Crystal & Space group & Case & Theory & Result \\
\hline
Ga$_4$GeSb$_2$Se & I$\bar{4}$2m & (1 0 2) surface & r²SCAN+rVV10 & ionization potential 4.92 eV \\
MgRu$_2$Si$_2$ & I4/mmm & - & r2SCAN & bulk modulus 159 GPa \\
CdCu2GeSeS3 & Cm & - & AMSET without the carriers' screening of phonons (r²SCAN's bands fitted to HSE06's, with spin-orbit coupling) & mobility of electrons at 600 K by AMSET 187 cm²/(V s); peak power factor with electrons at 600 K by AMSET 6.7 μW/(cm K²); Seebeck coefficient with 10¹⁹ electrons per cm³ at 600 K by AMSET -176 μV/K; peak figure of merit with electrons at 600 K for an assumed lattice 0.32; mobility of electrons at 600 K by AMSET along the second-best axis 172 cm²/(V s); rate at which polar phonons scatter electrons in the pure crystal at 600 K 46.3 per ps \\
Pt4Au5 & I4/mmm & - & r2SCAN & share of sunlight that a flat surface absorbs 24 %; plasmonic quality −ε1/ε2 at 1550 nm 1.15; reflectance at 1550 nm 87 %; contrast of the reflectance between polarisations at 1550 nm 2 points \\
Hf$_3$Pd$_4$Si$_4$ & Immm & - & r2SCAN & shear modulus 93 GPa; Young's modulus 238 GPa \\
Zr2GaN & P63/mmc & - & r2SCAN & spread of the superconducting gap over the Fermi surface in r2SCAN, with any correction for spin-orbit coupling 105 %; London penetration depth without defects in r2SCAN, with any correction for spin-orbit coupling 59 nm; coherence length without defects in r2SCAN, with any correction for spin-orbit coupling 609 nm; product of λ and the phonons' mean square energy in r2SCAN, with any correction for spin-orbit coupling 317 meV²; logarithmic mean energy of the phonons that couple in r2SCAN, with any correction for spin-orbit coupling 17.2 meV \\
InTe & Pm-3m & - & r²SCAN+rVV10 & ratio of the second-greatest to the greatest of the three principal plasma energies 1; share of sunlight that a flat surface absorbs 42 %; transmittance of daylight through a film 200 nm thick 0.00 %; plasmonic quality −ε1/ε2 at 555 nm 0.00; reflectance at 555 nm 28 %; contrast of the reflectance between polarisations at 555 nm 0 points \\
PrNi2As2 & P4/nmm & - & r2SCAN & volume 16.7 Å³ per atom \\
chalcopyrite copper aluminum telluride & - & - & Meep, on r²SCAN with the gap of HSE06 & wire grid's extinction ratio at 365 nm 19.5 dB; wire grid's transmittance at 365 nm 70 % \\
AlV$_3$O$_6$ & C2 & - & r²SCAN+U & theoretical band gap 0.19 eV \\
LuGaO$_3$ & P6$_3$cm & - & HSE06 & theoretical least direct gap 4.60 eV \\
K2Zr2O5 & Pnna & - & r²SCAN+rVV10 & shear modulus 44 GPa; Young's modulus 113 GPa \\